DFT-LDA predicts that the (11-20) surface of LaYSeS (R3m) (8.0 Å film) has an electronic density of states near the Fermi level (within about 0.2 eV) of 0.657 states/eV per atom. HSE06 hybrid DFT gives orthorhombic AgCu$_2$Al (Pmmn) an electronic density of states near the Fermi level (within about 0.2 eV) of 0.274 states/eV per atom. HSE06 hybrid DFT predicts that a tetragonal ordered In$_{0.5}$Al$_{0.5}$Se(100) slab (I4/mcm) (film thickness 12.2 Å) (remark: doubtful) has an electronic density of states near the Fermi level (within about 0.2 eV) of 0.102 states/eV per atom. HSE06 hybrid DFT gives a trigonal Ru$_3$Co$_2$(10$\bar{1}$0) slab (P$\bar{3}$m1) (film thickness 6.8 Å) an electronic density of states near the Fermi level (within about 0.2 eV) of 0.536 states/eV per atom, a DOS spin polarization near E$_F$ of -20.38 % and a maximum spin magnetic moment on a single atom of 2.218 μ_B. r2SCAN meta-GGA gives a tetragonal Pt$_2$NiZn(100) slab (I4/mmm) (film thickness 3.9 Å) an electronic density of states near the Fermi level (within about 0.2 eV) of 0.809 states/eV per atom, a DOS spin polarization near E$_F$ of -51.73 % and a maximum spin magnetic moment on a single atom of 1.000 μ_B. DFT (PBEsol) predicts that trigonal Ti$_6$Sn$_2$O (P$\bar{3}$m1) has an electronic density of states near the Fermi level (within about 0.2 eV) of 0.988 states/eV per atom. r2SCAN meta-GGA predicts that a (010) film of Cs4RuO4 (about 13 Å thick (on the ordered crystal's own axes), with S for the outermost O) has an electronic density of states near the Fermi level (within about 0.2 eV) of 0.298 states/eV per atom and a DOS spin polarization near E$_F$ of -2.28 %. DFT (PBEsol) gives a tetragonal Sc$_3$CuAl$_2$(101) slab (P4/mmm) (film thickness 9.2 Å) an electronic density of states near the Fermi level (within about 0.2 eV) of 0.758 states/eV per atom. DFT-LDA predicts that a tetragonal La$_5$SnTe$_4$(110) slab (I4/m) (film thickness 14.4 Å) has an electronic density of states near the Fermi level (within about 0.2 eV) of 0.531 states/eV per atom. r²SCAN+D3(BJ) gives tetragonal SrAu$_2$Zn$_2$ (I4/mmm) an electronic density of states near the Fermi level (within about 0.2 eV) of 0.392 states/eV per atom. r2SCAN meta-GGA predicts that tetragonal BaSc$_4$Al$_5$ (P4/mmm) has an electronic density of states near the Fermi level (within about 0.2 eV) of 0.499 states/eV per atom. SCAN+rVV10 predicts that an orthorhombic Ag$_2$CuAl$_2$(010) slab (Imm2) (film thickness 3.8 Å) (remark: doubtful) has an electronic density of states near the Fermi level (within about 0.2 eV) of 0.343 states/eV per atom. vdW-DF2 predicts that a (0001) film of Mn2Ga2Sn (about 15 Å thick (on the ordered crystal's own axes), with Al for the outermost Ga) has an electronic density of states near the Fermi level (within about 0.2 eV) of 0.749 states/eV per atom, a DOS spin polarization near E$_F$ of -23.12 % and a maximum spin magnetic moment on a single atom of 2.550 μ_B. DFT (PBEsol) gives tetragonal Ta$_2$Si (ditantalum silicide) (I4/mcm) an electronic density of states near the Fermi level (within about 0.2 eV) of 0.558 states/eV per atom. r2SCAN meta-GGA gives a monoclinic CoNiSi$_2$(001) slab (P2$_1$) (film thickness 4.4 Å) an electronic density of states near the Fermi level (within about 0.2 eV) of 0.508 states/eV per atom. r2SCAN meta-GGA gives a (100) film of MnCo$_4$Ni$_4$ (roughly 11 angstroms thick, using the ordered phase's crystallographic axes, outermost nickel atoms replaced by iron) an electronic density of states near the Fermi level (within about 0.2 eV) of 0.810 states/eV per atom, a DOS spin polarization near E$_F$ of -72.60 % and a maximum spin magnetic moment on a single atom of 3.554 μ_B. r2SCAN meta-GGA gives a hexagonal GdNiAl(10$\bar{1}$0) slab (P$\bar{6}$2m) (film thickness 11.8 Å) an electronic density of states near the Fermi level (within about 0.2 eV) of 0.696 states/eV per atom, a DOS spin polarization near E$_F$ of 19.63 % and a maximum spin magnetic moment on a single atom of 7.275 μ_B. r2SCAN meta-GGA gives a tetragonal TiV$_5$Mn$_4$(110) slab (P4/mmm) (film thickness 8.1 Å) an electronic density of states near the Fermi level (within about 0.2 eV) of 0.854 states/eV per atom. SG4 predicts that orthorhombic VW$_2$GeSi$_5$ (Fmm2) has an electronic density of states near the Fermi level (within about 0.2 eV) of 0.325 states/eV per atom. DFT (PBEsol) predicts that a tetragonal Y$_2$Pd$_2$In(100) slab (P4/mbm) (film thickness 7.7 Å) has an electronic density of states near the Fermi level (within about 0.2 eV) of 0.649 states/eV per atom. DFT (PBEsol) predicts that a monoclinic Zr$_2$Ni$_7$(001) slab (C2/m) (film thickness 6.0 Å) has an electronic density of states near the Fermi level (within about 0.2 eV) of 1.506 states/eV per atom. vdW-DF-cx predicts that the (110) surface of Hf2Ru (P4/mmm) (9.1 Å film) has an electronic density of states near the Fermi level (within about 0.2 eV) of 0.729 states/eV per atom. r2SCAN meta-GGA gives a (100) film of TiPt$_5$ (around 10 angstroms thick, outermost platinum swapped out for cobalt) (remark: doubtful) an electronic density of states near the Fermi level (within about 0.2 eV) of 0.672 states/eV per atom, a DOS spin polarization near E$_F$ of -28.83 % and a maximum spin magnetic moment on a single atom of 2.107 μ_B. HSE06 hybrid DFT gives the (100) surface of YAu3Ga2 (C2/m) (22.9 Å film) an electronic density of states near the Fermi level (within about 0.2 eV) of 0.292 states/eV per atom.